We ran RPBE//r²SCAN+rVV10 on the β-Si₃N₄(101̄0) surface bearing 4.5 NH₂ and 4.5 NH per nm², with 3.0 HF per nm² adsorbed (simulation cell with a 1.32 nm² cross-section parallel to the surface) and found that its modification-induced vacuum level shift, measured against the potential deep inside the slab is 0.08 eV.
When near-interfacial O_i defect in an a-Al₂O₃/a-InGaZnO₄ stack (d = 0.5 Å into a-InGaZnO₄ (interface 2), coordination 1 O + 1 Zn for charge +2 and 1 Al + 2 In + 1 Zn for charge -2) is calculated with TASK (remark: one site in one model; not converged with the cell's size; the same calculation in HSE06 missed its lab check), the spacing of the (q/q−1) and (q+1/q) charge transition levels, U_eff = ε(q/q−1) − ε(q+1/q), at q = +1 is 1.37 eV.
We ran r²SCAN+rVV10 on the band of the skeletal bend at B bonded to two F and Ir (mixed with the Ir-F stretch of F bonded to Ir; the lower in wavenumber of 2 such; one mode per cell) at the reacting site before the step F* + BF2* → BF3 (earlier: BF3 dissociates at its bond to F) on pristine Ir(111) slab (cell covering 1.0 square nanometres) (remark: not checked against measurements) and found that its surface-normal component of the infrared intensity per cell is 1.9 km/mol.
When an In atom (bonded to 5 O; 3.65 Å from the defect) at an O vacancy (charge +2; the missing O was bonded to 2 In and 2 Zn; nearest metals In at 2.2 Å, Zn at 2.3 Å, Zn at 2.5 Å, In at 2.7 Å and Zn at 2.9 Å) in non-crystalline In-Zn oxide of metal composition In:Zn = 1:1 is calculated with HSE06 on r²SCAN geometries (remark: such values missed their lab check, which had only other elements; a learned potential made the glass; includes a lasting rearrangement of the glass), the ¹¹⁵In NQCC (C_Q) is 364 MHz.
We ran r²SCAN+rVV10 on a free-standing HfO₂ slab (parent phase: polar orthorhombic Pca21, orientation: (111), cation layers: 5) (polar c axis, 4 O adsorbed as peroxide per 45 Å² cell on each surface) (remark: not checked against measurements; the relaxation didn't fully converge; without spin, though a triplet is lower in r2SCAN+rVV10) and found that its layer-resolved ECoN, cation layer 1 from the positive (P+) polar surface is 7.0, its layer-resolved ECoN, cation layer 2 from the positive (P+) polar surface is 6.8, its layer-resolved ECoN, cation layer 3 from the positive (P+) polar surface is 6.8, its layer-resolved ECoN, cation layer 4 from the positive (P+) polar surface is 6.6 and its layer-resolved ECoN, cation layer 5 from the positive (P+) polar surface is 6.9.
We ran optB88-vdW//rev-vdW-DF2 on CH₃CH(CH₃)OH* → CH₃CH(CH₃)O* + H* on acac-precovered Ru(0001) (2.5 acac/nm²) (1.59 nm² cell, acac: acetylacetonate) (remark: the same calculation in rev-vdW-DF2 missed its lab check on clean surfaces' barriers; the barrier may be too high, as the path starts above the reactants' lowest state) and found that its reaction barrier measured from the adsorbed reactant is 0.91 eV.
We ran B3LYP-D4/C-PCM on OH⁻-mediated Al–O bond scission in the Al₂O₃ model cluster AlF₂(H₂O)-OAl(OH)₂(H₂O) in water (extra explicit H2O: 3, etchant: 1 mol/L, reaction type: hydrolysis) (remark: this method missed its lab check; the metal has fewer neighbors than in many solids, so may react far more easily than its film; the metal may hold too few waters; ωB97M-V's barriers on metals are below measured ones; forms with a further bridge, which can be much lower, were left out) and found that its Gibbs free energy increase at 25 °C between the two points that define the ωB97M-V barrier is 8.8 kJ/mol.
We ran r²SCAN+rVV10 on the reaction H2O(g) + H* → OH* + H2(g) (exchange with a surface group; the molecule's H atom bonds to the surface group's H atom, and the rest of the molecule stays on the surface) at a surface In atom on otherwise clean InN(101̄0) surface (cell cross-section 1.61 nm² parallel to the surface) and found that its QTAIM (Bader) charge of the reacting In atom at the transition state is 1.57 e and its QTAIM (Bader) charge of the reacting O atom at the transition state is -1.22 e.
We ran RPBE//rev-vdW-DF2 on the reaction Ta(CH3)2(NH)Cl2* → Ta(CH3)2NCl2* + H* on N-terminated ε-TaN(10-11) (remark: this method puts whole depositions too far uphill) and found that its reaction energy E_rxn, non-interacting separate adsorbates is -0.92 eV.
When Mg diffusion along the Σ5 (310)[001] symmetric tilt grain boundary in bcc Mo is calculated with DFT (PBEsol) (remark: the same calculation in r2SCAN missed its lab check), the migration energy of the substitutional magnesium–molybdenum vacancy complex along [001] is 2.26 eV and the migration energy of the substitutional magnesium–molybdenum vacancy complex along [13̄0] is 2.40 eV.
We ran rev-vdW-DF2 on the Si₃H₈* → SiH₃SiHSiH₃* + H* step on Ni-terminated δ-Ni₂Si(100), indexed with b < a < c, at an Si precoverage of 13.4 nm⁻² (1.05 nm² of surface per periodic cell) and found that its breaking Si-H bond distance at the TS is 1.82 angstrom, its abs(ν_imag) at the TS, rigid slab is 235 1/cm, its q_Bader(ads) at the TS is -0.18 e and its ZPE correction to the forward barrier is -0.09 eV.
We ran r²SCAN+rVV10 on the band of the up-and-down vibration of H bonded to three Rh (mixed with the in-plane vibration of H bonded to three Rh; one mode per cell) at the reacting site after the step SiH2Cl* → SiH2* + Cl* (earlier: SiH2Cl2 dissociates at its bond to Cl) on pristine Rh(111) slab (cell covering 1.0 square nanometres) (remark: the product may have lower forms) and found that its weight of the assigned motion in the band is 70 %.